Computed values

crystal  space group  method  result
Ba<sub>4</sub>SnS<sub>5</sub>  #79  r2SCAN+rVV10  particle flatness (Wulff model) 1; area-averaged γ of the equilibrium crystal shape (ECS) 0.439 J/m2; 5 nm particle formation energy -1.919 eV per atom
YBiO3  R3c  r2SCAN+rVV10  particle flatness (Wulff model) 1
LaGeBO5  P31  r2SCAN  particle flatness (Wulff model) 1; percentage area of the main crystallographic form in the equilibrium habit 67 %; area-averaged γ of the equilibrium crystal shape (ECS) 0.96 J/m2; 5 nm particle formation energy -2.679 eV per atom
CdSb<sub>2</sub>  #164  r2SCAN+rVV10  particle flatness (Wulff model) 1; percentage area of the main crystallographic form in the equilibrium habit 40 %; area-averaged γ of the equilibrium crystal shape (ECS) 0.46 J/m2; 5 nm particle formation energy 0.156 eV per atom